First-principles data

When tetragonal perovskite BaPbO₃ is calculated with LDA (remark: doubtful: it includes the strain energy of another functional's geometry), the energy relative to the Imma structure is 2.08 meV/atom.
When Cd2SnO4 (space group Fd-3m) is calculated with SevenNet-l3i5 (machine-learned potential), the energy relative to the Imma structure is 100.0 meV/atom.